DFT results

amorphous Si3N4 (NH2: 4.3 nm⁻², NH: 4.3 nm⁻²), C atom (in C6O6W; bonded to O and W; 4.3 Å above the adsorbate-free surface's top heavy atom) of reacted W(CO)6 (inserted into a surface Si-N bond), adsorbed at a surface density of 0.86 × 10¹⁴ per cm²; r²SCAN+rVV10 (remark: one small patch, and a learned potential made the glass; the surface is metastable, as it has a lower form; other products may be lower); length of the C–O bond: 1.15 Å; length of the C–W bond: 2.03 Å
MoO(C2H5)F3 adsorbed on Mo(110); rev-vdW-DF2 (remark: some starts fell apart, so it may be short-lived); shortest Mo(adsorbate)–Mo(surface) bond length: 2.59 Å; shortest interfacial C–Mo bond, adsorbate C to surface Mo: 2.50 Å; shortest interfacial H–Mo bond, adsorbate H to surface Mo: 2.00 Å; shortest interfacial F–Mo bond, adsorbate F to surface Mo: 2.09 Å; shortest interfacial O–Mo bond, adsorbate O to surface Mo: 2.06 Å; internal Mo-C bond length of the adsorbate: 2.19 Å